First-principles data

According to RPBE//rev-vdW-DF2, *CH3CH(CH3)OH → *CH3CH(CH2)OH + *H on Rh(111) predosed with chlorine to 6.0 atoms nm⁻² (cell cross-section 1.01 nm^2) (remark: the reactant is unbound in this method, so this means little) has an activation barrier relative to the adsorbed reactant of 1.17 eV.
According to r2SCAN+rVV10//rev-vdW-DF2, SiHI3* dissociation to SiHI2* and I* on Mo/Si-terminated t-MoSi2(110) (remark: the same calculation in rev-vdW-DF2 missed its lab check; it probably has a faster way to split; further bonds break past the saddle) has an activation barrier relative to the adsorbed reactant of 0.31 eV and a TS energy vs. gas-phase reactant of -2.68 eV.